Calculated properties

[DFT-r2SCAN] orthorhombic Pb3O2I2 (Pnma): ΔEf = -1.10 eV atom⁻¹
[r2SCAN+rVV10] tetragonal BiCu2O4 (I4_1/a): ΔEf = -1.00 eV atom⁻¹
[r2SCANh] monoclinic Mg4Ga8Sn4AsN15 (Cm): ΔEf = -0.46 eV atom⁻¹
[DFT-r2SCAN] monoclinic NaCaPt2Ge (C2): ΔEf = -0.80 eV atom⁻¹